First-principles data

When the reactant complex of the gas-phase abstraction CoH(PF3)4 + H → Co(PF3)4 + H2 (doublet) is calculated with ωB97X-V, the Co-H distance (additional bond between the two reactants) is 1.50 Å, the Co-H Mayer bond order (additional bond between the two reactants) is 0.71, the total Hirshfeld charge on the first reactant's atoms is 0.05 e and the net spin population on the first reactant's atoms is 1.01.